Computed values

At the r²SCAN level, grain boundary self-diffusion along the (20-21)[1-210] symmetric tilt boundary in hcp Ru (remark: this method missed its lab check) shows a V_Ru formation energy of 1.88 eV and a self-interstitial formation energy in Ru of 4.63 eV.